Simulation summary

crystal  space group  case  functional  remark  result
Co6GeO42Si11Sr12  P1, #1  -  r2SCAN+U  -  V/N 14.0 Å³/atom
β-MoB  Cmcm  (111) surface  RPBE  -  N adsorption energy (RPBE) -0.78 eV
Sc3GeSe2  Immm  (010) surface  r2SCAN+rVV10  -  surface energy γ 0.84 J/m²
ordered AgInTe0.5Se1.5  C2, #5  neutral indium vacancy, In-rich  DFT-r2SCAN  -  ΔE_f 3.43 eV
Bi2Ca2Mg  Cmc2_1, #36  -  HSEsol  -  theoretical band gap 0.69 eV
MnFeGaO4  Imma  -  DFT-HSE06  -  theoretical direct band gap 2.07 eV
BiTe3Tl2  Immm, #71  (105)-oriented surface  RPBE  -  WF 4.73 eV
As3Ni5Rb  Cmcm, #63  -  DFT-r2SCAN  -  modulus of rigidity (G) 54 GPa; tensile modulus 139 GPa
Cu7KN16P8  I-4, #82  no spin  B3LYP  -  theoretical density 4.81 g/cm3
Ca2O3Sr  Immm, #71  -  DFT-r2SCAN  -  net magnetic moment μ 0.00 μB per atom
NiAs-type titanium monoarsenide  -  -  r2SCAN+rVV10  -  theoretical density 5.84 g/cm3; decomposition energy (negative if stable) 10 meV per atom; cohesive energy per atom 5.06 eV atom⁻¹; electronic density of states at the Fermi level N(E_F) 0.79 per eV per atom
wurtzite-stannite copper cadmium germanium sulfide  -  (210)-oriented surface  DFT-r2SCAN  on (210), C next to Ge, H to Ge and S  dissociative adsorption barrier of gas-phase CH4 (r2SCAN) 1.69 eV; r²SCAN barrier height ΔE‡ for dissociating adsorbed CH4 1.86 eV; r²SCAN transition state energy for dissociative chemisorption of CH4 1.69 eV
MgGeP2  I-42d  -  HSE06+D3  -  net magnetic moment μ 0.00 μB per atom
BBaS3  P2_1/c, #14  -  DFT-r2SCAN  -  modulus of rigidity (G) 13 GPa; tensile modulus 34 GPa
SmBr3  Cmcm  (010) surface  r2SCAN+rVV10  -  surface energy γ 0.13 J/m²
Ac3AlSe6  Cmc2_1, #36  -  TASK  -  theoretical band gap 3.38 eV
YCl  R-3m  -  DFT-r2SCAN  -  modulus of rigidity (G) 10 GPa; tensile modulus 25 GPa
Al20O48RuY11  F222, #22  -  DFT-r2SCAN  -  formation enthalpy -3.46 eV atom⁻¹
O11Sr2Ta8  I4/mmm, #139  -  DFT-r2SCAN  -  theoretical density 10.79 g/cm3; decomposition energy (negative if stable) 106 meV per atom; cohesive energy per atom 7.20 eV atom⁻¹; electronic density of states at the Fermi level N(E_F) 0.27 per eV per atom
AuCdRbS2  Pcca, #54  -  DFT-r2SCAN  -  theoretical direct band gap 2.76 eV
TbAu2Al2  P4/nmm  (113) surface  DFT-r2SCAN  -  surface energy γ 1.36 J/m²
MgGeAs2  I-42d  -  DFT-PBEsol  -  formation enthalpy -0.23 eV atom⁻¹
calcium molybdenum oxide  I4_1/amd, #141  -  r2SCAN+rVV10  -  net magnetic moment μ 0.00 μB per atom
HoO9Ta3  P2_1/m, #11  gap: HSE06, wavelength: 589, thickness: 500  r2SCAN with independent particles and HSE06's gap, at long wavelengths  -  n(0) (IPA) 2.13; independent-particle birefringence Δn in the long-wavelength limit 0.073